DFT results

- LuRuO$_{4}$ (lutetium ruthenium oxide) (Cm, #8): DFT-r2SCAN crystal density 7.97 g/cm3, ΔE vs. competing phases 95 meV/atom, E$_{coh}$ 5.85 eV per atom
- ilmenite AgSbO3 (R-3): DFT-r2SCAN crystal density 6.67 g/cm3, ΔE vs. competing phases 19 meV/atom, E$_{coh}$ 3.92 eV per atom
- KBa$_{4}$Bi$_{3}$O (potassium barium bismuth oxide) (I4/mcm, #140): r2SCAN+rVV10 crystal density 6.06 g/cm3, ΔE vs. competing phases -40 meV/atom, E$_{coh}$ 3.75 eV per atom
- V$_{2}$O$_{5}$ (vanadium oxide) (P4/nmm, #129): DFT-r2SCAN crystal density 3.33 g/cm3, E$_{coh}$ 5.84 eV per atom; vs experiment: V2O5 (orthorhombic, Pmmn): cohesive energy = 3802 kJ/mol (atomization energy at 0 K); V2O5 (rhombic, Pmmn): density = 3.357 g/cm³ (291 K)
- Cs$_{2}$RuH$_{6}$Te (Imm2, #44): DFT-r2SCAN crystal density 4.18 g/cm3, ΔE vs. competing phases 76 meV/atom, E$_{coh}$ 2.69 eV per atom
- ZrIrP (F-43m): DFT-r2SCAN crystal density 9.61 g/cm3, ΔE vs. competing phases 182 meV/atom, E$_{coh}$ 6.48 eV per atom
- BaI$_{9}$ (barium iodide) (Cm, #8): DFT-PBE crystal density 1.49 g/cm3, E$_{coh}$ 1.90 eV per atom
- BaHf2O5 (Cmmm): DFT-PBE crystal density 8.27 g/cm3, ΔE vs. competing phases 83 meV/atom, E$_{coh}$ 7.08 eV per atom
- ZrTiCl (zirconium titanium chloride) (P-3m1, #164): vdW-DF-cx crystal density 4.78 g/cm3, Fermi-level density of states 1.02 per eV per atom
- alpha-SrCN$_{2}$: r2SCAN+rVV10 crystal density 3.23 g/cm3, ΔE vs. competing phases -395 meV/atom, E$_{coh}$ 5.83 eV per atom
- RbCoO2 (Ima2): r2SCAN+rVV10 crystal density 4.57 g/cm3, E$_{coh}$ 4.33 eV per atom; vs experiment: RbCoO2 (orthorhombic, Pbca): density = 4.46 g/cm³ (powder, directly measured, not X-ray density)
- Rb$_{4}$SnO$_{3}$ (rubidium tin oxide) (P-1, #2): DFT-PBE crystal density 3.85 g/cm3, ΔE vs. competing phases -20 meV/atom, E$_{coh}$ 3.22 eV per atom